With DFT-r2SCAN, we obtain for Ca3Ga2Si (Pnma) a resistivity–mean free path product along the worst axis of 89.2 ×10⁻¹⁶ Ω m².

Calculations on Ca2AgGa7 (P4mm) with DFT-r2SCAN yield a resistivity–mean free path product along the worst axis of 147 ×10⁻¹⁶ Ω m².

With DFT-r2SCAN, we obtain for Ti2CoPd (P4/mmm) a resistivity–mean free path product along the worst axis of 24.1 ×10⁻¹⁶ Ω m².

Calculations on Co2Al2Ge (P-3m1) with DFT-r2SCAN yield a resistivity–mean free path product along the worst axis of 16.8 ×10⁻¹⁶ Ω m².